First-principles data

Q: What does transition-state theory on r2SCAN+rVV10 (no better than guessing on published processes) give for the initial uptake of (2,4-dimethylpentadienyl)(ethylcyclopentadienyl)ruthenium after the inhibitor bis(dimethylamino)dimethylsilane (100 Pa; a full layer wherever it stays) on bare TiN(100) substrate compared with an amorphous Si3N4 substrate exposing 4.3 NH2 and 4.3 NH sites per nm² (precursor supplied at 10 Pa) (remark: this method missed its lab check on sticking probabilities; first steps on ideal surfaces, not a film's selectivity; one patch of a glass that a learned potential made; the limits are for a further step that takes 1 s or no time; the slab has a lower form; this approach missed its lab check on selectivity; uptake on Si3N4 may be too low; uptake on TiN(100) may be too low)?
A: The lower limit of the base-10 logarithm of the rate of uptake on TiN(100) relative to that on Si3N4 at 350 °C is 3.8 and the upper limit of the base-10 logarithm of the uptake rate on TiN(100) relative to Si3N4 at 350 °C is 7.6.